DFT results

We ran HSE on Mg2YCo2 (#139) and found that its lowest ω_opt(Γ) (< 0 if imaginary) is 107.5 cm-1.

We ran PET-OMat-S (machine-learned potential) on Rh5Cu (#123) (under an applied pressure of 12 GPa) and found that its lowest ω_opt(Γ) (< 0 if imaginary) is 99.26 cm-1.